Task: estimate the GGA-PBEsol result for randomly placed Mo atoms on Ta sites in Ta2N (P-3m1) (12.1 per 100 lattice sites, or 18% of the Ta sites) (remark: a cell changed shape, which a film might not allow).
Answer: crystal density 14.8 g/cm^3 and ΔV/V0 vs. the defect-free crystal with equal site count (uncertainty ≥ 0.5 percentage points) -2.0 %